Computed values

formula  symmetry  functional  volume [Å³/atom]
CdLa2Ba  P4mm, #99  WC  35.3